BaSrAlNbO6 in #216 by DFT-LDA → mean atomic volume 11.8 Å³/atom